With harmonic transition-state theory on r²SCAN+rVV10//rev-vdW-DF2, we obtain for the reaction Mo(acac)* + O* → Mo(CH3C(O)CHC(CH2)O)* + OH* on Mo(321) (acac: acetylacetonate) (remark: the same calculation in rev-vdW-DF2 missed its lab check on barriers; the barrier may be too low, as DFT didn't follow the whole path) a log10 of the forward rate constant in site⁻¹ s⁻¹ at 200 °C and unit coverages of 0.0, a log10 of the forward rate constant in site⁻¹ s⁻¹ at 300 °C and unit coverages of 2.1, a log10 of the forward rate constant in site⁻¹ s⁻¹ at 400 °C and unit coverages of 3.6 and a log10 of the reverse rate coefficient in s⁻¹ per surface site at 300 °C, for unit coverages of the reacting species of 2.5.
With harmonic transition-state theory on optB88-vdW//rev-vdW-DF2, we obtain for the reaction Ru(hfac)* → Ru* + hfac* on Ru(0001) (hfac: hexafluoroacetylacetonate) (remark: the same calculation in rev-vdW-DF2 missed its lab check on barriers; an earlier saddle may be higher) a log₁₀ of the forward rate constant kf (s⁻¹) at 200 °C of 10.5, a log₁₀ of the forward rate constant kf (s⁻¹) at 300 °C of 10.9, a log₁₀ of the forward rate constant kf (s⁻¹) at 400 °C of 11.2 and a log10 of the reverse rate coefficient in s⁻¹ per surface site at 300 °C, for unit coverages of the reacting species of 9.6.